Simulation summary

compound & symmetry & method & result \\
\hline
HgAl2Te4(101) surface & I-4 & DFT (r2SCAN) & surface energy per unit area 0.34 J/m² \\
CaNiAs2O7 & P2_1/c & r²SCAN+U & net magnetic moment μ 0.00 μB per atom \\
BaZn2Sn2(110) surface & P4/nmm & DFT (r2SCAN) & work function 3.57 eV \\
NdNiRuGe2 & P4/nmm & DFT (r2SCAN) & clean-limit coherence length (r2SCAN) 543 nm; λL (clean limit, r2SCAN) 58 nm; r2SCAN product λ⟨ω²⟩ of EPC constant and mean square phonon frequency 135 meV²; logarithmic average phonon frequency ω_log in r2SCAN 14.0 meV \\
BeAl2SiN4 & Pc & DD-RSH-CAM & calculated Eg 7.39 eV \\
MnAl2Si & P63/mmc & DFT (r2SCAN) & mean atomic volume 13.6 Å³ per atom \\
TbAgOSe & P4/nmm & DFT (r2SCAN) & mean atomic volume 18.4 Å³ per atom \\
Ga2As2Te5 & P-3m1 & r²SCAN, from the optical spectrum & free-carrier plasma energy 3.97 eV \\
HfZrO(111) surface & P2_1/c & DFT (r2SCAN) & work function 3.11 eV \\
MgTeO4 & P2/c & strained cells' stresses (r²SCAN+rVV10) & input longitudinal modulus for the AMSET calculation 263 GPa \\
Ti8O13 & R-3 & DD-RSH-CAM & calculated Eg 0.52 eV \\
MgZn3Se4 & P-43m & DFT (r2SCAN) & modulus of elasticity in shear 26 GPa; elastic modulus (E) 67 GPa \\